Within r2SCAN, the niobium vanadium gallium carbide Nb2V4Ga3C3 [C2/c] is found to have a formation energy of -0.6 eV/atom. Within r2SCAN, the tantalum nickel selenide Ta2Ni3Se8 [Pbam] is found to have a formation energy of -0.7 eV/atom. BiF8H2Na [P-1] was studied in r2SCAN+rVV10, where its formation energy equals -2.1 eV/atom. AgBrCaSe [R-3m] was studied in r2SCAN+rVV10, where its formation energy equals -1.5 eV/atom. Within r2SCAN, the potassium sodium zinc oxide K7NaZn2O6 [P-1] is found to have a formation energy of -1.4 eV/atom. Within r2SCAN, CaNi6Ga6 intermetallic [Immm] is found to have a formation energy of -0.4 eV/atom. CaRu2SiC [Cmcm] was studied in r2SCAN, where its formation energy equals -0.5 eV/atom. the barium copper phosphide BaCu2P2 [I4/mmm] was studied in r2SCAN, where its formation energy equals -0.6 eV/atom. the thallium bismuth neptunium oxide TlBi2NpO8 [C2/m] was studied in r2SCAN, where its formation energy equals -1.6 eV/atom. MgAu8Al2 intermetallic [C2/m] was studied in r2SCAN, where its formation energy equals -0.3 eV/atom. CaLaNi2Ga4 [Amm2] was studied in r2SCAN, where its formation energy equals -0.6 eV/atom. the barium copper plutonium sulfide BaCuPuS3 [Cmcm] was studied in r2SCAN, where its formation energy equals -1.9 eV/atom.